Calculated properties

BiAuS2 (space group P1, triclinic)
functional: r²SCAN+rVV10
mean Bi Bader volume: 23.3 Å³
mean Au Bader volume: 24.1 Å³
mean S Bader volume: 27.8 Å³

Sc2Ir3Ga (space group P63/mmc)
functional: r2SCAN meta-GGA
mean Sc Bader volume: 10.7 Å³
mean Ir Bader volume: 21.6 Å³
mean Ga Bader volume: 12.0 Å³

Na6Sn2S7 (space group C2/c, monoclinic)
functional: r2SCAN meta-GGA
mean Na Bader volume: 10.4 Å³
mean Sn Bader volume: 18.1 Å³
mean S Bader volume: 38.6 Å³

HoPd2Si2 (space group I4/mmm, tetragonal)
functional: r2SCAN meta-GGA
mean Ho Bader volume: 15.9 Å³
mean Pd Bader volume: 18.6 Å³
mean Si Bader volume: 15.4 Å³

ScZrFeSi2 (space group C2/m, monoclinic)
functional: r2SCAN meta-GGA
mean Sc Bader volume: 10.7 Å³
mean Zr Bader volume: 16.0 Å³
mean Fe Bader volume: 14.7 Å³
mean Si Bader volume: 20.0 Å³

CaScGa (space group Pnma, orthorhombic)
functional: r2SCAN meta-GGA
mean Ca Bader volume: 15.9 Å³
mean Sc Bader volume: 15.2 Å³
mean Ga Bader volume: 43.6 Å³

ScPd9Te2 (space group P4/mmm, tetragonal)
functional: r2SCAN meta-GGA
mean Sc Bader volume: 9.9 Å³
mean Pd Bader volume: 16.5 Å³
mean Te Bader volume: 19.3 Å³

Ra2InSbO6 (space group Fm-3m)
functional: r2SCAN meta-GGA
mean Ra Bader volume: 24.2 Å³
mean In Bader volume: 11.3 Å³
mean Sb Bader volume: 8.9 Å³
mean O Bader volume: 13.2 Å³

Zr3Ir2Pd (space group Cmmm, orthorhombic)
functional: r2SCAN meta-GGA
mean Zr Bader volume: 13.2 Å³
mean Ir Bader volume: 23.8 Å³
mean Pd Bader volume: 20.9 Å³

Zn2In3Ga4 (space group C2/m, monoclinic)
functional: r2SCAN meta-GGA
mean Zn Bader volume: 17.9 Å³
mean In Bader volume: 23.2 Å³
mean Ga Bader volume: 20.0 Å³

YbAg3P2S8 (space group C2/c, monoclinic)
functional: r2SCAN meta-GGA
mean Ag Bader volume: 20.1 Å³
mean Yb Bader volume: 15.0 Å³
mean P Bader volume: 10.1 Å³
mean S Bader volume: 26.8 Å³

Mg4Ag3 (space group R-3, rhombohedral)
functional: r2SCAN meta-GGA
mean Mg Bader volume: 7.0 Å³
mean Ag Bader volume: 33.9 Å³

Na3Ca2USe6 (space group C2/m, monoclinic)
functional: r²SCAN+rVV10
mean Na Bader volume: 9.6 Å³
mean Ca Bader volume: 13.7 Å³
mean U Bader volume: 19.6 Å³
mean Se Bader volume: 38.4 Å³

Ag3IrCl8 (space group C222, orthorhombic)
functional: r²SCAN+rVV10
mean Ag Bader volume: 17.8 Å³
mean Ir Bader volume: 14.2 Å³
mean Cl Bader volume: 26.8 Å³

Rb2KVF6 (space group C2/m, monoclinic)
functional: r²SCAN+U
mean Rb Bader volume: 26.3 Å³
mean K Bader volume: 17.8 Å³
mean V Bader volume: 7.7 Å³
mean F Bader volume: 16.0 Å³

Er2Rh3Si (space group R-3m)
functional: r2SCAN meta-GGA
mean Er Bader volume: 14.8 Å³
mean Rh Bader volume: 19.2 Å³
mean Si Bader volume: 13.8 Å³

CuNi2(PO4)2 (space group P21/c, monoclinic)
functional: r²SCAN+U
mean Cu Bader volume: 10.2 Å³
mean Ni Bader volume: 9.7 Å³
mean P Bader volume: 2.7 Å³
mean O Bader volume: 13.3 Å³

CsCdBi (space group P4/nmm)
functional: r²SCAN+rVV10
mean Cs Bader volume: 41.8 Å³
mean Cd Bader volume: 25.1 Å³
mean Bi Bader volume: 46.4 Å³

Y2PdPt3In2 (space group P3m1, trigonal)
functional: r2SCAN meta-GGA
mean Y Bader volume: 14.8 Å³
mean Pd Bader volume: 21.1 Å³
mean Pt Bader volume: 24.5 Å³
mean In Bader volume: 18.7 Å³

Sc2MgAg (space group Fm-3m, cubic)
functional: r2SCAN meta-GGA
mean Sc Bader volume: 14.3 Å³
mean Mg Bader volume: 17.0 Å³
mean Ag Bader volume: 39.6 Å³

LiAgI2Br6 (space group P-1, triclinic)
functional: r²SCAN+rVV10
mean Li Bader volume: 3.9 Å³
mean Ag Bader volume: 18.4 Å³
mean I Bader volume: 38.8 Å³
mean Br Bader volume: 34.6 Å³

La8PTe4S3 (space group R-3m, rhombohedral)
functional: r²SCAN+rVV10
mean La Bader volume: 23.7 Å³
mean P Bader volume: 31.9 Å³
mean Te Bader volume: 41.4 Å³
mean S Bader volume: 28.8 Å³

Ba2EuCmO6 (space group Fm-3m)
functional: r2SCAN meta-GGA
mean Ba Bader volume: 24.9 Å³
mean Eu Bader volume: 13.9 Å³
average Bader volume of Cm: 14.2 Å³
mean O Bader volume: 15.0 Å³

Li2Pd (space group P6/mmm)
functional: r2SCAN meta-GGA
mean Li Bader volume: 3.6 Å³
mean Pd Bader volume: 34.3 Å³